a-SiO$_2$ with 4.1 OH/nm², etch step (*O)3SiF + HF(g) + H2O(g) → (*O)2SiF2 + *OH + H2O(g) (HF breaking the Si-O back bond, with H2O as the proton's relay), at a site where one Si atom starts bonded to F at 1.59, O at 1.60, O at 1.62, O at 1.63 Å, 1.45 nm² cell by rev-vdW-DF2//r2SCAN+rVV10 (remark: not checked against measurements; one patch of a glass that a learned potential made; one site of one small amorphous model; the reference surface relaxed to a lower form; the surface is metastable, as it has a lower form) → co-adsorption energy of both molecules before reaction (negative if bound) -1.29 eV, ΔE$_r$ from isolated reactants to desorbed products -0.98 eV, overall reaction energy at the most favorable site found, separated reactants to separated products -1.52 eV, energy of reaction from the isolated reactants to the adsorbed products, without desorption -1.56 eV